Simulation summary

When Pd2Te [Fm-3m] is calculated with r2SCAN, the solar-weighted absorptance of a planar surface is 38 %, the plasmonic FOM (−Re ε/Im ε) at 633 nm is 0.66, the power reflection coefficient at 633 nm is 47 % and the visible light transmission (VLT) at 10 nm film thickness is 65 %.